DFT results

compound, space group, theory, calculated energy gap [eV]
BiO6Pb2Sb, "R-3, no. 148", DD-r²SCANH with spin-orbit coupling, 3.1